Calculations on ordered Zr0.75Ti0.25CoNiZn (I-42m, no. 121) with GGA-PBEsol yield a density of states within about 0.4 eV of the Fermi energy of 0.656 states/eV per atom.
Calculations on Ga2Ni9Zn (P4/mmm, no. 123) with r²SCAN+rVV10 yield a density of states within about 0.4 eV of the Fermi energy of 0.728 states/eV per atom, a spin polarisation in the vicinity of the Fermi level of -52.57 % and a largest on-site spin moment of 0.500 Bohr magnetons.
Calculations on Ir_Pt (site 1 of 4) in AgPt9V2 (P4/mmm, no. 123) (1 out of 18) with r²SCAN yield a density of states within about 0.4 eV of the Fermi energy of 0.889 states/eV per atom, a spin polarisation in the vicinity of the Fermi level of 26.61 % and a largest on-site spin moment of 1.397 Bohr magnetons.
With mTASK, we obtain for Ba5Bi3 (P6_3/mcm, no. 193) a density of states within about 0.4 eV of the Fermi energy of 0.250 states/eV per atom.
With HSE, we obtain for Sr4In2Au6Sn7Ge (I-42m) a density of states within about 0.4 eV of the Fermi energy of 0.235 states/eV per atom.
Calculations on a neutral Na-on-Tl antisite (next to 5 K, 1 Na and 6 Tl) in K8Na3Tl13 (R-3m) (24-atom cell) with GGA-PBEsol yield a density of states within about 0.4 eV of the Fermi energy of 0.424 states/eV per atom.
Calculations on Sc_Hf in CoHf3Sb2Zr3 (P-62m, no. 189) (16.7% Sc doping) with r²SCAN yield a density of states within about 0.4 eV of the Fermi energy of 0.813 states/eV per atom.
Calculations on B1 titanium monocarbide with MVS yield a density of states within about 0.4 eV of the Fermi energy of 0.133 states/eV per atom.